Calculated properties

HSE06 hybrid DFT run on Zr3Ti2Zn (P4/mmm), (110) surface plane, 4.3 Å thick (remark: doubtful: it includes the strain energy of another functional's geometry) finished: surface energy γ = 1.47 J/m^2
MACE-MPA-0 (machine-learned potential) run on Co2GaGe2 (P-3m1), (0001) surface plane, 18.9 Å thick finished: surface energy γ = 0.98 J/m^2
r2SCAN meta-GGA run on Al5P2Sb3 (I-4m2), (100) surface plane, 4.2 Å thick finished: surface energy γ = 0.59 J/m^2
r2SCAN meta-GGA run on CsYbI3 (Pnma), (001) surface plane, 16.6 Å thick finished: surface energy γ = 0.21 J/m^2
HSE12 run on AgCl (P42/mnm), (100) surface plane, 14.1 Å thick (remark: doubtful: it includes the strain energy of another functional's geometry) finished: surface energy γ = 0.14 J/m^2
r2SCAN meta-GGA run on BaThSb2 (R-3m), (11-20) surface plane, 4.6 Å thick finished: surface energy γ = 0.70 J/m^2
PET-OMAD-S (machine-learned potential) run on MgScGa (Pnma), (001) surface, 8.3 Å film finished: surface energy γ = 1.27 J/m^2
HSEsol+SOC run on BaSI (C2/m), (010) surface plane, 12.7 Å thick (remark: doubtful: it includes the strain energy of another functional's geometry) finished: surface energy γ = 0.28 J/m^2
GGA-PBEsol run on BaRuPtO6 (P312), (11-20) surface, 5.3 Å film finished: surface energy γ = 0.74 J/m^2
HISS run on TaCo2B4 (Immm), (001) surface plane, 6.2 Å thick (remark: doubtful: it includes the strain energy of another functional's geometry) finished: surface energy γ = 3.28 J/m^2
SevenNet-0 (machine-learned potential) run on YWN3 (C2/m), (010) surface plane, 3.6 Å thick finished: surface energy γ = 0.95 J/m^2
r2SCAN meta-GGA run on Ti2Co2Al (P4/mbm), (100) surface plane, 6.8 Å thick finished: surface energy γ = 2.41 J/m^2